We ran r2SCAN+rVV10 with HSE06 band edges on the point defect Ru_i in cubic ordered Mg0.75Cd0.25Te [P-43m, cubic] (ordered compound, μ_i set to the pure elements) (remark: a lower state may be missing; not checked against measurements) and found that its formation energy with Fermi level in mid gap is 3.14 eV and its most stable charge with Fermi level in mid gap is 1 e.
We ran r2SCAN with HSE06 band edges on vanadium at the zirconium position in zircon-type ZrSiO4 (atoms exchanged with reservoirs of the pure elements) (remark: not checked against measurements) and found that its formation energy with Fermi level in mid gap is 5.17 eV and its most stable charge with Fermi level in mid gap is -1 e.
When the point defect La_Zn in cubic ordered Mg0.25Zn0.75Se [P-43m, cubic] (ordered compound, μ_i set to the pure elements) is calculated with rev-vdW-DF2 with HSE06 band edges (remark: not converged with the cell's size; not checked against measurements), the formation energy with Fermi level in mid gap is -1.53 eV and the most stable charge with Fermi level in mid gap is 1 e.
We ran DFT-HSE06 on the point defect Pt_Ga in cubic ordered Ga0.875Al0.125As [F-43m, cubic] (atomically ordered alloy, substitution at the 4a Wyckoff site, 4 neighbouring As atoms, average site–As distance 2.46 Å, atoms exchanged with the pure elements) (remark: a hybrid suits this metal reservoir poorly; not checked against measurements) and found that its formation energy with Fermi level in mid gap is 1.91 eV, its most stable charge with Fermi level in mid gap is 0.00 e, its formation energy with Fermi level at valence band top (charge +1) is 1.59 eV, its formation energy with Fermi level at valence band top (charge 0) is 1.91 eV, its formation energy with Fermi level at valence band top (charge -1) is 2.69 eV and its formation energy with Fermi level at valence band top (charge -2) is 3.94 eV.
We ran DFT-HSE06 on Ag on In's site in wurtzite InN [P63mc] (with the pure elements as reservoirs) (remark: an unsure finite-size correction; not checked against measurements) and found that its formation energy with Fermi level in mid gap is 4.41 eV, its most stable charge with Fermi level in mid gap is 2 e, its formation energy with Fermi level at valence band top (charge +2) is 3.73 eV and its formation energy with Fermi level at valence band top (charge 0) is 4.95 eV.
When the point defect As_O in orthorhombic SrBi2Ta2O9 [Cmc2_1, orthorhombic] (8b site, 1 Ta neighbours, mean distance 1.89 Å, μ_i = μ_i(elemental phase)) is calculated with DFT-HSE06 (remark: an unsure finite-size correction; not checked against measurements), the formation energy with Fermi level in mid gap is -0.31 eV, the most stable charge with Fermi level in mid gap is 7 e and the formation energy with Fermi level at valence band top (charge +7) is -13.46 eV.
We ran r2SCAN with HSE06 band edges on the point defect Pt_Nb in B-Nb2O5 [C2/c, monoclinic] (atoms exchanged with reservoirs of the pure elements) (remark: not checked against measurements) and found that its formation energy with Fermi level in mid gap is 9.07 eV and its most stable charge with Fermi level in mid gap is -1 e.
We ran DFT-HSE06 on Ba on Y's site in rhombohedral YOF [R-3m] (with the pure elements as reservoirs) (remark: a hybrid suits this metal reservoir poorly; not checked against measurements) and found that its formation energy with Fermi level in mid gap is 3.63 eV, its most stable charge with Fermi level in mid gap is -1 e, its formation energy with Fermi level at valence band top (charge +3) is 3.07 eV, its formation energy with Fermi level at valence band top (charge +2) is 3.39 eV, its formation energy with Fermi level at valence band top (charge +1) is 4.09 eV and its formation energy with Fermi level at valence band top (charge -1) is 6.95 eV.
When Sc on Si's site in HfSiO4 [I41/amd] (with the pure elements as reservoirs) is calculated with DFT-HSE06 (remark: a hybrid suits this metal reservoir poorly; not checked against measurements), the formation energy with Fermi level in mid gap is 0.95 eV, the most stable charge with Fermi level in mid gap is -1 e and the formation energy with Fermi level at valence band top (charge -1) is 4.57 eV.
When Sc on Mo's site in 2H-MoSe2 [P63/mmc] (with the pure elements as reservoirs) is calculated with rev-vdW-DF2 with HSE06 band edges (remark: not checked against measurements), the formation energy with Fermi level in mid gap is -0.41 eV and the most stable charge with Fermi level in mid gap is -2 e.
We ran DFT-HSE06 on the point defect As_S in stibnite Sb2S3 (4c site, 3 antimony neighbours, average distance 2.72 Å, chemical potentials fixed at the pure-element values) (remark: not checked against measurements) and found that its formation energy with Fermi level in mid gap is 1.14 eV, its most stable charge with Fermi level in mid gap is -1 e and its formation energy with Fermi level at valence band top (charge -1) is 2.06 eV.
When the point defect Nb_Sc in cubic Sc2O3 [Ia-3, cubic] (substitutional 8a site bonded to 6 O, mean bond length at the site 2.12 Å, atoms exchanged with the pure elemental phases) is calculated with DFT-HSE06 (remark: a hybrid suits this metal reservoir poorly; not checked against measurements), the formation energy with Fermi level in mid gap is 1.86 eV, the most stable charge with Fermi level in mid gap is 2 e, the formation energy with Fermi level at valence band top (charge +2) is -3.85 eV, the formation energy with Fermi level at valence band top (charge +1) is -0.28 eV, the formation energy with Fermi level at valence band top (charge 0) is 4.18 eV and the formation energy with Fermi level at valence band top (charge -1) is 9.21 eV.